We ran r²SCAN ΔSCF on r²SCAN+rVV10 geometries on a Si atom (in C4H12NSi; bonded to 2 H and N, and to O of the surface) of the adsorbed product of the step O-H* + SiH2(NEt2)2 → O-SiH2(NEt2)* + HNEt2 on (1̄11) face of monoclinic-phase HfO₂ hydroxylated to 2.3 terminal and 2.3 bridging OH nm⁻² with 2.3 coadsorbed H₂O nm⁻² (areal coverage of 0.76 per square nanometer) (remark: not checked against measurements; the product may have lower forms) and found that its core-level Si 2p3/2 binding-energy shift (relative to Si bonded to 2 H and 2 N in gaseous SiH2(NEt2)2) is -0.23 eV, its initial-state part of the Si 2p3/2 shift (relative to Si bonded to 2 H and 2 N in gaseous SiH2(NEt2)2) is 0.68 eV and its final-state (screening) part of the Si 2p3/2 shift (relative to Si bonded to 2 H and 2 N in gaseous SiH2(NEt2)2) is -0.91 eV.